SiGe9 in R3m; DFT-PBEsol (remark: without LO-TO splitting); highest Γ-point phonon frequency: 387 1/cm
TiF (titanium monofluoride) in R-3m, rhombohedral, +1% biaxial strain in the (0001) plane; rVV10 (remark: without LO-TO splitting); highest Γ-point phonon frequency: 503 1/cm